Calculated properties

* GeSe in P63/mmc: revTPSS (remark: doubtful: it includes the strain energy of another functional's geometry) ΔE_f -0.18 eV per atom; vs observed: GeSe (Pnma): formation enthalpy -0.261 eV/atom (298.15 K, fluorine combustion calorimetry)
* orthorhombic Ca2Fe7AsP3 in Pmn2_1: PBE ΔE_f -0.49 eV per atom
* tetragonal Hf2TiC2O in I4/mmm: SevenNet-0 (machine-learned potential) ΔE_f -1.50 eV per atom
* tetragonal mercuric sulfide (HgS) in I4/mmm: rev-vdW-DF2 ΔE_f -0.09 eV per atom; vs observed: HgS (cinnabar, P3121): formation enthalpy -13.9 kcal/mol (red form)